Computed values

La2Ce4CoSn2 (Amm2) | PET-OMat-S (machine-learned potential) (remark: doubtful: it relaxed to a cell whose proportions differ from the given one's by over 8%) | largest normal-mode wavenumber at the simulation cell's Brillouin-zone center: 143.2 cm⁻¹ | energy relative to the composition-weighted average of La6CoSn2 and Ce6CoSn2 in their P-62m forms: 31.95 meV/atom
Pt6AlIn (Fm-3m) | DFT-PBEsol | largest normal-mode wavenumber at the simulation cell's Brillouin-zone center: 212.0 cm⁻¹ | VRH Poisson's ratio: 0.332 | polycrystalline longitudinal elastic wave velocity vl: 4.500 km s⁻¹ | aggregate shear-wave velocity VS: 2.257 km s⁻¹ | θD from the mean sound velocity: 303.9 K
Al5InP2As3Sb (Pmm2) | GFN1-xTB (tight binding) | largest normal-mode wavenumber at the simulation cell's Brillouin-zone center: 427.6 cm⁻¹ | energy relative to the composition-weighted average of In6P2As3Sb and Al6P2As3Sb in their Pmm2 forms: -144.7 meV/atom
Ti12CO3N2 (Cmm2) | MACE-MPA-0 (machine-learned potential) | largest normal-mode wavenumber at the simulation cell's Brillouin-zone center: 596.0 cm⁻¹